Computed values

According to DFT-r2SCAN, Ir substituting for Ca in scheelite-type CaMoO4 (I41/a) (1 in 8) has a total spin moment m_s of the cell of 3 μ_B and a maximum spin magnetic moment on a single atom of 2.197 μ_B.

According to DFT-PBEsol, a neutral zinc-site vacancy in Co3Zn (P-6m2) (36-atom cell) (remark: doubtful) has a total spin moment m_s of the cell of 38.65 μ_B.

At the DFT-r2SCAN level, carbon replacing oxygen (6-fold site) in hexagonal gadolinium(III) oxide (P-3m1) (1 in 18) shows a total spin moment m_s of the cell of 86 μ_B and a maximum spin magnetic moment on a single atom of 6.769 μ_B.

According to DFT (LDA), antimony replacing manganese in Na2MnGeO4 (Pc) (1 in 4) has a total spin moment m_s of the cell of 16 μ_B and a maximum spin magnetic moment on a single atom of 4.723 μ_B.

According to r2SCAN+rVV10, Mo substituting for Al in AgAlTe2 (I-42d) (1 in 8) has a total spin moment m_s of the cell of 1 μ_B and a maximum spin magnetic moment on a single atom of 0.789 μ_B.

According to DFT-PBEsol, neutral manganese on the copper site (6-fold site) in MnCu2TeO6 (R3) (40-atom cell) has a total spin moment m_s of the cell of 10 μ_B and a maximum spin magnetic moment on a single atom of 2.500 μ_B.

According to DFT-PBEsol, carbon replacing nitrogen (site 2 of 5) in aluminum nitride (R3m) (1 in 35) has a total spin moment m_s of the cell of 1.002 μ_B and a maximum spin magnetic moment on a single atom of 0.271 μ_B.

At the DFT-PBEsol level, vanadium replacing tin in chalcopyrite-type zinc tin antimonide (1 in 8) (remark: doubtful: the moment doesn't fit the electron count, so bands are partly filled on this k-mesh) shows a total spin moment m_s of the cell of 1.497 μ_B and a maximum spin magnetic moment on a single atom of 1.667 μ_B.

According to DFT (LDA), I substituting for Cl (3-fold site) in Na2Mn3Cl8 (R-3m) (1 in 16) has a total spin moment m_s of the cell of 30 μ_B and a maximum spin magnetic moment on a single atom of 4.309 μ_B.

At the DFT (LDA) level, hydrogen replacing oxygen (site 1 of 2) in MgMn2SnO6 (R3) (1 in 24) shows a total spin moment m_s of the cell of 33 μ_B and a maximum spin magnetic moment on a single atom of 4.665 μ_B.

According to DFT-r2SCAN, a neutral Al vacancy in Al2TeSe4 (I4/m) (28-atom cell) (remark: doubtful: the moment doesn't fit the electron count, so bands are partly filled on this k-mesh) has a total spin moment m_s of the cell of 1.393 μ_B and a maximum spin magnetic moment on a single atom of 0.088 μ_B.

According to r2SCAN+rVV10, Ga substituting for Si (site 2 of 2) in ZrTiPt2Si2 (P-4m2) (1 in 8) (remark: doubtful: the moment doesn't fit the electron count, so bands are partly filled on this k-mesh) has a total spin moment m_s of the cell of 0.799 μ_B and a maximum spin magnetic moment on a single atom of 0.218 μ_B.